Simulation summary

optB86b-vdW run on Ga2NP (space group P-6m2) finished: cell volume per atom = 17.2 Å^3/atom
PET-OMAD-S (machine-learned potential) run on SbAlP2 (space group R3m) finished: cell volume per atom = 25.2 Å^3/atom
rev-vdW-DF2 run on pyrite-type ruthenium disulfide, 9 GPa finished: effective mass of electrons = 0.33 m₀
SevenNet-l3i5 (machine-learned potential) run on PtSi (space group Fm-3m) finished: GH = 18.15 GPa, isotropic Young's modulus in the Voigt–Reuss–Hill (VRH) scheme = 52.67 GPa, relative total energy (Pnma phase taken as zero) = 282.8 meV per atom